With r²SCAN+rVV10, we obtain for a surface Ti atom (bonded to 5 N, and to Cl of the adsorbate; 0.1 Å below the adsorbate-free surface's top heavy atom; one of 3 alike) beside intact adsorbed BCl3 on bare TiN(100) (coverage 0.86 per nm²) a shortest Ti–N bond length of 2.02 Å, a longest Ti–N bond length of 2.24 Å and a r(Ti_surf–Cl_ads) of 2.73 Å.